We ran rev-vdW-DF2 on Al(2,4-pentanedionato)(CH3) adsorbed on the (100) face of Rh (acac: acetylacetonate) and found that its d_C–O of the adsorbed species is 1.38 Å.